Computed values

crystal & functional & remark & shortest Al–Mo bond length between adsorbate and surface [Å] & shortest H–Mo bond length between adsorbate and surface [Å] & Al-H bond length of the adsorbed species [Å] \\
\hline
AlH adsorbed on Mo(110) & rev-vdW-DF2 & some starts fell apart, so it may be short-lived & 2.55 & 1.87 & 1.78 \\